Computed values

ωB97M-V//ωB97X-D3(BJ) run on the gas-phase ion-pair formation e⁻ + GeH3(SiMe3) → GeH2(SiMe3)⁺ + H⁻ + e⁻ (remark: not checked against measurements) finished: thermodynamic energy threshold E_thr at 0 K = 9.49 eV
CCSD(T)//ωB97X-D3(BJ) run on reaction AlCl(AsH₃)(g) + e⁻ → AlCl⁻(g) + AsH₃⁺(g) + e⁻ (remark: not checked against measurements) finished: thermodynamic energy threshold E_thr at 0 K = 9.59 eV
ωB97M-V//ωB97X-D3(BJ) run on gas-phase dissociative ionization e⁻ + CoCp(C2H4) → Co(C2H4)⁺ + Cp + 2 e⁻ (remark: not checked against measurements) finished: thermodynamic energy threshold E_thr at 0 K = 9.96 eV
CCSD(T)//ωB97X-D3(BJ) run on gas-phase electron-impact dissociative ionization VF₄ + e⁻ → F⁺ + VF₃ + 2e⁻ (remark: not checked against measurements; some of this molecule's thresholds have a large triples correction; a structure keeps a stray imaginary mode) finished: thermodynamic energy threshold E_thr at 0 K = 22.01 eV
PBE0-D3(BJ)//ωB97X-D3(BJ) run on the gas-phase dissociative ionization e⁻ + HNsBu2 → NsBu2⁺ (rearranged) + H + 2 e⁻, parent molecule: di-sec-butylamine finished: thermodynamic energy threshold E_thr at 0 K = 8.29 eV
CCSD(T)//ωB97X-D3(BJ) run on gas-phase dissociative ionization e⁻ + BMe2(NHMe) → BMe2⁺ + NHMe + 2 e⁻ (remark: not checked against measurements) finished: thermodynamic energy threshold E_thr at 0 K = 11.67 eV
PBE0-D3(BJ)//ωB97X-D3(BJ) run on gas-phase dissociative electron attachment e⁻ + RuCpMe(CO)2 → RuMe(CO)2⁻ + Cp (remark: not checked against measurements) finished: thermodynamic energy threshold E_thr at 0 K = 2.23 eV
B2GP-PLYP-D3(BJ)//ωB97X-D3(BJ) run on polar dissociation of an isolated SiH(NH₂)₃ molecule to Si(NH₂)₃⁺ and H⁻ by electron impact (remark: not checked against measurements) finished: thermodynamic energy threshold E_thr at 0 K = 8.76 eV
ωB97M-V//ωB97X-D3(BJ) run on gas-phase ion-pair formation e⁻ + Si(NC4H8) → Si⁻ + NC4H8⁺ (rearranged) + e⁻, ligand: pyrrolidino (remark: not checked against measurements) finished: thermodynamic energy threshold E_thr at 0 K = 7.79 eV
ωB97M-V//ωB97X-D3(BJ) run on the gas-phase dissociative electron attachment e⁻ + La(NH2) → La⁻ + NH2 (remark: not checked against measurements; an atom's spin-orbit lowering may be too small) finished: thermodynamic energy threshold E_thr at 0 K = 3.85 eV
r²SCAN-D4//ωB97X-D3(BJ) run on gas-phase dissociative ionization e⁻ + tBu-dad → (CH3)3CNCHCHN + tBu⁺ + 2 e⁻, parent molecule: 1,4-di-tert-butyl-1,4-diazabutadiene finished: thermodynamic energy threshold E_thr at 0 K = 9.57 eV
PBE0-D3(BJ)//ωB97X-D3(BJ) run on electron-impact dissociative attachment of SbH₂F gas forming SbH₂ and F⁻ (remark: not checked against measurements) finished: thermodynamic energy threshold E_thr at 0 K = 0.97 eV
B2GP-PLYP-D3(BJ)//ωB97X-D3(BJ) run on the gas-phase dissociative ionization e⁻ + HfI(NMe2)3 → HfI(NMe2)2 + NMe2⁺ + 2 e⁻ (remark: not checked against measurements; a ground state's spin is unsure; the ion is taken intact, though it has a lower isomer) finished: thermodynamic energy threshold E_thr at 0 K = 13.20 eV
CCSD(T)//ωB97X-D3(BJ) run on dissociative (e,2e) ionization of gas-phase SnF₂(OH)₂ to OH⁺ and neutral SnF₂(OH) (remark: not checked against measurements) finished: thermodynamic energy threshold E_thr at 0 K = 16.75 eV
PBE0-D3(BJ)//ωB97X-D3(BJ) run on gas-phase dissociative ionization e⁻ + SnMe3Br → SnMe3 + Br⁺ + 2 e⁻ (remark: not checked against measurements) finished: thermodynamic energy threshold E_thr at 0 K = 15.45 eV
B2GP-PLYP-D3(BJ)//ωB97X-D3(BJ) run on gas-phase dissociative ionization e⁻ + GeH2(NMe2)2 → GeH(NMe2)2 + H⁺ + 2 e⁻ (remark: not checked against measurements) finished: thermodynamic energy threshold E_thr at 0 K = 16.93 eV